DFT results

Task: estimate the optB88-vdW//rev-vdW-DF2 result for SiH2Cl(ads) → SiHCl(ads) + H(ads) on the Ni(111) surface (remark: not checked against measurements).
Answer: energy of reaction with all species adsorbed separately -0.18 eV

Q: What does transition-state theory with Eckart tunneling on ωB97M-V//ωB97X-D3(BJ) give for the gas-phase silylation Cu(iPr-amd) + Si2H6 → Cu(SiH3) + SiH3N(C(CH3)(NCH(CH3)2))(CH(CH3)2) (iPr-amd: N,N'-diisopropylacetamidinate) (remark: not checked against measurements; overstated, as the saddle lies below the reactants)?
A: The base-10 logarithm of the limiting high-pressure rate constant k∞ in cm³ molecule⁻¹ s⁻¹ at 100 °C is -10.7, the base-10 logarithm of the limiting high-pressure rate constant k∞ in cm³ molecule⁻¹ s⁻¹ at 200 °C is -11.7, the base-10 logarithm of the limiting high-pressure rate constant k∞ in cm³ molecule⁻¹ s⁻¹ at 300 °C is -12.4 and the base-10 logarithm of the limiting high-pressure rate constant k∞ in cm³ molecule⁻¹ s⁻¹ at 400 °C is -12.8.

Task: estimate the r2SCAN+rVV10 result for Ca-doped SrTiO3 perovskite (3 Ca replacing Sr per 8 f.u.) (one special quasirandom structure relaxed to zero stress, space group Pm, pseudocubic a ≤ b ≤ c) (remark: not checked against measurements; the perovskite cell's tilts and polarity may come from its cation order; omits the quantum motion that keeps real SrTiO3 non-polar; includes local shifts around the defects).
Answer: mean Ti polar displacement along the a axis 0.000 Å, average polar displacement of Ti along b 0.043 Å and average c-axis polar displacement of titanium atoms 0.075 Å

Q: What does scalar-relativistic r2SCAN give for the Te–Tl pair (neutral atoms, isolated) (lowest potential curve found, separated-atom asymptote set to zero) (remark: not checked against measurements; lacks spin-orbit coupling, which matters here)?
A: The interaction energy ΔE_int at 2 Å is 2.693 eV, the interaction energy ΔE_int at 2.2 Å is -0.649 eV and the interaction energy ΔE_int at 2.4 Å is -1.999 eV.

Task: estimate the HSE06 ΔSCF result for a Si atom (bonded to 1 O at 1.67 Å and 3 Si at 2.33 to 2.42 Å; 1.0 Å into the Si from the interface) in a stack of SiO2 on Si(111) (remark: atoms' shifts narrowly missed their lab check; one small model of the interface; the frozen core made Si's shifts 12% too large in test molecules).
Answer: Si 2p chemical shift from the average binding energy in the bulk-like region of the elemental Si 0.95 eV

Q: What does RPBE give for sulfur substituting for cobalt at the Σ5 (310)[001] symmetric tilt grain boundary in fluorite CoSi2 (solute concentration at the boundary of 1 atom/0.89 nm²) (remark: not checked against measurements; a lower, rearranged form isn't counted)?
A: The minimum segregation energy over all sites, relative to a substitutional site in bulk CoSi2 (negative if bound) is -0.43 eV.

Task: estimate the r2SCAN+rVV10 result for wurtzite AlN with Sc on 33.3% of the cation sites ((0001) film at -2% biaxial strain, one quasi-random Al32Sc16N48 cell, uniform polarization reversal through the layered hexagonal structure) (remark: this method missed its lab check; real films switch at far lower fields).
Answer: theoretical intrinsic coercivity from the steepest slope of the polarization-reversal path, forward 31.2 MV/cm and theoretical intrinsic coercivity from the steepest slope of the polarization-reversal path, backward 31.2 MV/cm

Q: What does rev-vdW-DF2 on r2SCAN+rVV10 geometries give for one triplet O2 molecule in a-C:H network whose H atomic fraction is 36% (represented by C96H54) (at the minimum-energy site of one simulation cell, centre 2.63 Å from the closest atom of the guest-free glass, closest contact O···H = 2.55 Å) (remark: not checked against measurements; the glass is a bond-switching model; the search can miss sites where the gas takes an electron or reacts; another electronic state may be lower)?
A: The insertion energy (from the gas phase, negative when bound) is -0.33 eV.

Q: What does DFT-r2SCAN give for Zn at the Σ19 (116) symmetric tilt grain boundary about [1-10] in bcc Mo (solute concentration at the boundary of 1 atom/0.61 nm²) (remark: this method missed its lab check)?
A: The solute binding energy at the most stable site relative to a substitutional site in bulk Mo, negative if bound is -1.02 eV.

Task: estimate the DFT-HSE06 result for interstitial oxygen in amorphous In2O3 (at a site where it rests at charge 0 as a peroxide ion, with O bonded to In at 2.13 Å, and O bonded to In at 2.11 Å, In at 2.17 Å) (remark: a learned potential made the glass; not checked against measurements, and a related check on crystals missed; a single hole may be bound too weakly; one site in one model; includes a lasting rearrangement of the glass).
Answer: transition level ε(0/-1) measured down from the CBM 0.13 eV, transition level ε(-1/-2) measured down from the CBM 0.79 eV, transition level ε(0/-1) measured from the VBM 1.92 eV and transition level ε(-1/-2) measured from the VBM 1.25 eV

Task: estimate the HISS result for amorphous indium zinc oxide (2:1 In:Zn) with one O replaced by F (remark: a learned potential made the glass; not checked against measurements).
Answer: O vacancy filling energy standard deviation across sites (½F2 as the source, initial charge +2, final charge +1, Fermi energy at the CBM) 0.64 eV

Q: What does RPBE//rev-vdW-DF2 give for SiHI3 adsorbed on the (131) surface of C54-phase TiSi2 with mixed Si/Ti termination (lattice parameters a < b < c) (remark: the same calculation in rev-vdW-DF2 missed its lab check on binding energies; an adsorbate has partly split; some starts fell apart, so it may be short-lived)?
A: The adsorption Gibbs free energy ΔG_ads(T, p) at T = 200 °C and p = 10 Pa, harmonic approximation is 0.38 eV, the adsorption Gibbs free energy ΔG_ads(T, p) at T = 300 °C and p = 10 Pa, harmonic approximation is 0.63 eV and the adsorption Gibbs free energy ΔG_ads(T, p) at T = 400 °C and p = 10 Pa, harmonic approximation is 0.89 eV.